Calculated properties

## C4H5I3O3 (space group P-1), P = 6 GPa
PBEsol+D3(BJ) results
conduction-band effective mass: 0.79 m0

## Zn2HfSiO6 (space group R3)
r²SCAN results
conduction-band effective mass: 0.36 m0

## gamma-tungstic oxide, [010], [001] shear strain component = +3%
GGA-PBEsol results
conduction-band effective mass: 0.39 m0
experiment: unstrained WO3 (P21/c): electron mass 0.9 m_e (298 K, approximate value)

## Rb2NaNF6 (space group Fm-3m), at the lattice parameters of Cs2NaNF6
r2SCAN+D3(BJ) results
conduction-band effective mass: 1.65 m0

## alpha-quartz germanium oxide, ε_[1-100] = +1.5%, uniaxial
GGA-PBEsol results
conduction-band effective mass: 0.40 m0

## Sr5PbS6 (space group P-31m)
HSE06 results
conduction-band effective mass: 1.00 m0

## niobia (Nb2O5) (space group P-1), P = 8 GPa
r2SCAN+rVV10 results
conduction-band effective mass: 1.43 m0
experiment: Nb2O5 (phase not stated) at ambient pressure: electron mass 3 m_e (density-of-states)

## BaLiBi (space group P63/mmc), [0001], [1-100] shear strain component = +3.6%
GLLB-SC results
remark: doubtful
conduction-band effective mass: 0.35 m0

## Li2SnGeO4 (space group Cm)
r²SCAN results
remark: doubtful
conduction-band effective mass: 0.65 m0

## Ca3SeTe2 (space group P-3m1)
LDA results
conduction-band effective mass: 0.37 m0

## orthorhombic germanium monoselenide
r2SCAN+rVV10 results
conduction-band effective mass: 0.25 m0

## monoclinic benzene (C6H6)
GLLB-SC results
conduction-band effective mass: 1.88 m0

## ordered ZnSe0.25Te0.5S0.25 (space group Cm)
optB88-vdW results
conduction-band effective mass: 0.11 m0

## ordered W0.5Mo0.5S0.25Se1.75 (space group P3m1), +1.5% (0001) biaxial strain, out-of-plane dimension fixed
GGA-PBEsol results
remark: doubtful: the gap is so narrow that the bands may be inverted
conduction-band effective mass: 0.65 m0

## InAl5PAs5 (space group P3m1)
r²SCAN results
conduction-band effective mass: 0.43 m0

## LiYbSe2 (space group R-3m), on the lattice of LiYbS2
HSEsol results
conduction-band effective mass: 0.31 m0

## FePTe (space group P21/c)
AM05 results
conduction-band effective mass: 1.13 m0

## C4H2N4S4 (space group C2/c), P = 1.5 GPa
LDA results
remark: doubtful
conduction-band effective mass: 2.23 m0

## Bi2CuAgO4 (space group P-6m2)
GGA-PBEsol results
conduction-band effective mass: 0.40 m0

## Sc2Al2B3N7 (space group Imm2), at the lattice parameters of Ga2Al2B3N7
r²SCAN results
conduction-band effective mass: 0.50 m0

## Sc2NbSbO8 (space group Cmmm), at the lattice parameters of Sc2BiSbO8
r²SCAN results
conduction-band effective mass: 0.80 m0

## LaTaN2O (space group Fmmm)
HSE06 results
remark: doubtful
conduction-band effective mass: 0.37 m0

## C22H32O4 (space group P-1)
SCAN+rVV10 results
conduction-band effective mass: 1.00 m0

## Sr2ScBiSn2O9 (space group Cmmm)
OFR2 results
conduction-band effective mass: 0.56 m0

## Se (space group C2221), -1% uniaxial strain along [010]
LDA results
remark: doubtful: it relaxed to a cell whose proportions differ from the given one's by over 8%
conduction-band effective mass: 0.87 m0

## Se2S (space group C2)
BLYP+D3 results
conduction-band effective mass: 0.23 m0

## Mg2In2O5 (space group P63/mmc)
LDA results
conduction-band effective mass: 0.24 m0

## C13H10N4O5 (space group C2), +3% biaxial strain in the (010) plane
rVV10 results
remark: doubtful
conduction-band effective mass: 4.08 m0

## C8H6I4 (space group P-1), P = 1.5 GPa
r2SCAN+D3(BJ) results
remark: doubtful
conduction-band effective mass: 3.13 m0

## KNaNb2O6 (space group Cm)
WC results
conduction-band effective mass: 0.46 m0

## Na2PtS2 (space group Immm), ε_[010] = -1.6%, uniaxial
HSE06 results
remark: doubtful
conduction-band effective mass: 0.41 m0

## SeOCl2 (space group Pca21)
LDA results
conduction-band effective mass: 1.37 m0